Calculated properties

formula	space group	method	result
monoclinic Na1 Sb1	P2₁/c, No. 14	r2SCAN+rVV10	gap slope with pressure 22.5 meV/GPa; calculated gap slope with log volume -0.53 eV; calculated least direct gap slope with log volume -1.20 eV; hydrostatic bulk modulus 23.6 GPa
Mg4P6N12Se	I-43m	DFT (r2SCAN)	gap slope with pressure 51.6 meV/GPa; calculated gap slope with log volume -7.88 eV; calculated least direct gap slope with log volume -7.91 eV; hydrostatic bulk modulus 153 GPa
triclinic C₁₂H₁₂Cl₄CuN₂	P1̄, No. 2	r2SCAN+rVV10	gap slope with pressure 31.6 meV/GPa; calculated gap slope with log volume -0.53 eV; calculated least direct gap slope with log volume -0.59 eV; hydrostatic bulk modulus 16.7 GPa
monoclinic Cr1 F4 In1	C2/c, No. 15	r2SCAN+U	gap slope with pressure -162 meV/GPa; calculated gap slope with log volume 6.33 eV; calculated least direct gap slope with log volume 6.33 eV; log moment slope with log volume 0.00; hydrostatic bulk modulus 39.0 GPa